Calculated properties

| compound | space group | theory | a [angstrom] | c [angstrom] |
|---|---|---|---|---|
| LiBiSn2O6 | R3 | DFT (PBE) | 5.467 | 16.34 |